β-Si₃N₄(0001) with NH₂ and NH coverages of 6.0 and 6.0 nm⁻², band of the N-H stretch of weakly hydrogen-bonded NH bonded to two Si (3 modes per cell) at the reacting site before the step N-H* + HfI4 → N-HfI3* + HI, A_cell = 1.5 nm² / PBEsol / mean length of the bonds involved in the stretch 1.040 Å